amorphous InGaZnO4 (cooled at 270 K/ps), O atom (bonded to 3 In; 2.91 Å from the defect) at an O vacancy (charge 0; the missing O was bonded to 2 In, 1 Ga and 1 Zn; nearest metals Ga at 1.6 Å, In at 1.9 Å, Zn at 2.0 Å, In at 2.3 Å and In at 3.6 Å) by r²SCAN (remark: not checked against measurements; a learned potential made the glass; with the core hole its sign may differ) -> initial-state oxygen 1s core-electron binding energy minus its mean value in the film without defects -0.34 eV, O 1s BE shift (initial state only, same atom, defective minus pristine) 0.06 eV